Formula & Case & Method & Remark & Result \\
\hline
zinc-blende ZnS(110) at one H2S per top Zn, of which 1/3 have split into SH and H & surface S atom (bonded to 2 H, and to Hf of the adsorbate; donating an H bond to S; 1.6 Å above the adsorbate-free surface's top heavy atom) beside reacted HfCl4 (turned into Cl4H2HfS (with H2S from the slab, on S and Zn)), coverage 0.82 per nm² & r²SCAN ΔSCF on r²SCAN+rVV10 geometries & its lab check passed, but had no case like this; the surface is metastable, as it has a lower form; other products may be lower & S 2p3/2 binding energy (referenced to the vacuum level of the adsorbate-free surface, calibrated to one measured line) 168.67 eV; ΔBE(S 2p3/2) vs. the substrate peak 2.30 eV; S 2p3/2 CLS in the initial-state approximation, relative to the substrate peak 1.19 eV; final-state term of ΔEB(S 2p3/2) relative to the substrate peak 1.11 eV \\
bare β-Ga2O3(010) & S atom (bonded to H and C, and to Ga of the surface; donating an H bond to O) of intact adsorbed EtSH, coverage 0.73 per nm² & PBEsol ΔSCF on r²SCAN+rVV10 geometries & its lab check passed, but had no case like this; the surface is metastable, as it has a lower form; at best metastable, as a reacted form is lower & S 2p3/2 binding energy (referenced to the vacuum level of the adsorbate-free surface, calibrated to one measured line) 169.63 eV \\
pristine (001) facet of C54-type TiSi2 & S atom (bonded to 2 Si and 2 Ti of the surface) of adsorbed atomic S, coverage 0.64 per nm² & PBEsol ΔSCF on r²SCAN+rVV10 geometries & its lab check passed, but had no case like this; the thin slab distorts; the surface is metastable, as it has a lower form & S 2p3/2 BE (vs. EF, one-point calibration to experiment) 162.54 eV \\
pristine ruthenium (0001) substrate & S atom (bonded to C, and to Ru of the surface) of intact adsorbed COS, coverage 0.99 per nm² & PBEsol ΔSCF on r²SCAN+rVV10 geometries & its lab check passed, but had no case like this; at best metastable, as a reacted form is lower & S 2p3/2 BE (vs. EF, one-point calibration to experiment) 163.54 eV \\
OH-terminated amorphous Al2O3 (7.2 OH nm⁻²) & S atom (bonded to H and C, and to Al of the surface) of intact adsorbed HexSH, coverage 0.45 per nm² & HSE06 ΔSCF on r²SCAN+rVV10 geometries & its lab check passed, but had no case like this; one small patch, and a learned potential made the glass; the surface is metastable, as it has a lower form & S 2p3/2 binding energy (referenced to the vacuum level of the adsorbate-free surface, calibrated to one measured line) 169.28 eV \\
pristine palladium (111) substrate & S atom (bonded to H and C, and to 2 Pd of the surface) of intact adsorbed EtSH, coverage 0.95 per nm² & r²SCAN ΔSCF on r²SCAN+rVV10 geometries & its lab check passed, but had no case like this & S 2p3/2 BE (vs. EF, one-point calibration to experiment) 163.68 eV \\
clean TiN(100) & S atom (in OS; bonded to O, and to Ti of the surface) of reacted SOCl2 (split into OS (on Ti) and 2 × Cl (on Ti)), coverage 0.86 per nm² & r²SCAN ΔSCF on r²SCAN+rVV10 geometries & its lab check passed, but had no case like this; other products may be lower & S 2p3/2 BE (vs. EF, one-point calibration to experiment) 161.90 eV \\
a-Al2O3/a-InGaZnO4 stack & added S atom (bonded to 3 Ga at 2.24 to 2.59 Å and 1 Zn at 2.27 Å; 2.6 Å into the amorphous InGaZnO4 from the interface) at an O vacancy with added S (charge 0; 2.6 Å into the amorphous InGaZnO4 from the interface) in a stack & r²SCAN ΔSCF on HSE06 geometries & atoms' shifts narrowly missed their lab check; one small model of the interface & S 2p3/2 core-electron binding energy (CEBE) relative to Ev of amorphous InGaZnO4, after one-point calibration to experiment 160.06 eV \\
hydroxylated (001) surface of anatase TiO2 with 4.7 terminal OH groups per nm² & S atom (bonded to H and C, and to Ti of the surface) of intact adsorbed HexSH, coverage 0.78 per nm² & PBEsol ΔSCF on r²SCAN+rVV10 geometries & its lab check passed, but had no case like this; the real surface's full reconstruction is left out & S 2p3/2 binding energy (referenced to the vacuum level of the adsorbate-free surface, calibrated to one measured line) 168.92 eV \\
pristine platinum (111) substrate & S atom (bonded to H and C, and to Pt of the surface) of intact adsorbed EtSH, coverage 0.94 per nm² & r²SCAN ΔSCF on r²SCAN+rVV10 geometries & its lab check passed, but had no case like this & S 2p3/2 BE (vs. EF, one-point calibration to experiment) 163.48 eV \\
hydroxylated monoclinic HfO2(-111), with 2.3 terminal OH and 2.3 bridging OH per nm² & S atom (bonded to O and Cl, and to O of the surface; accepting an H bond from O) of intact adsorbed SOCl2, coverage 0.76 per nm² & r²SCAN ΔSCF on r²SCAN+rVV10 geometries & its lab check passed, but had no case like this; partly dissociated, with a bond stretched by over 18%; at best metastable, as a reacted form is lower; less sure, as electrons probably drifted into a level that the hole pulls down & S 2p3/2 binding energy (referenced to the vacuum level of the adsorbate-free surface, calibrated to one measured line) 171.96 eV \\
clean NiSi(010) slab (Miller indices referred to the Pnma cell with b shortest) & S atom (in C4H9S; bonded to C, and to 2 Si of the surface) of reacted BuSH (split into C4H9S (on Si) and H (on Si)), coverage 0.89 per nm² & r²SCAN ΔSCF on r²SCAN+rVV10 geometries & its lab check passed, but had no case like this; the thin slab distorts; the surface is metastable, as it has a lower form; other products may be lower & S 2p3/2 BE (vs. EF, one-point calibration to experiment) 162.76 eV \\
clean (-111)-oriented monoclinic ZrO2 surface & S atom (bonded to H and C, and to Zr of the surface; donating an H bond to O) of intact adsorbed BuSH, coverage 0.75 per nm² & HSE06 ΔSCF on r²SCAN+rVV10 geometries & its lab check passed, but had no case like this; at best metastable, as a reacted form is lower & S 2p3/2 binding energy (referenced to the vacuum level of the adsorbate-free surface, calibrated to one measured line) 168.39 eV \\
Si0.5Ge0.5(100)-(2×1), with one H on each dimer atom & S atom (in F3S; bonded to 3 F, and to Ge of the surface) of reacted SF4 (split into F3S (on Ge) and F (on Si)), coverage 0.82 per nm² & r²SCAN ΔSCF on r²SCAN+rVV10 geometries & its lab check passed, but had no case like this; one random arrangement of the alloy; other products may be lower; less sure, as electrons probably drifted into a level that the hole pulls down & S 2p3/2 binding energy (referenced to the vacuum level of the adsorbate-free surface, calibrated to one measured line) 171.05 eV \\
pristine cobalt (0001) substrate & S atom (bonded to H and C, and to 2 Co of the surface) of intact adsorbed PhSH, coverage 1.19 per nm² & r²SCAN ΔSCF on r²SCAN+rVV10 geometries & its lab check passed, but had no case like this; at best metastable, as a reacted form is lower & S 2p3/2 BE (vs. EF, one-point calibration to experiment) 164.00 eV \\